Computed values

Crystal	Symmetry	Functional	Result
Ba2Au4GeSi3	P-4m2	r2SCAN	interband contribution to ε2 at 3 eV 10; interband contribution to ε2 at 5 eV 6.7
LuCu2Si2	I4/mmm	r2SCAN	interband contribution to ε2 at 0.5 eV 36; interband contribution to ε2 at 0.75 eV 31; interband contribution to ε2 at 1 eV 21; interband contribution to ε2 at 1.25 eV 17; interband contribution to ε2 at 1.5 eV 20; interband contribution to ε2 at 2 eV 20
Co2As	Fm-3m	r2SCAN	interband contribution to ε2 at 3 eV 14; interband contribution to ε2 at 5 eV 5.8
MnPd7P2	I4/mmm	r2SCAN	interband contribution to ε2 at 3 eV 12; interband contribution to ε2 at 5 eV 6.5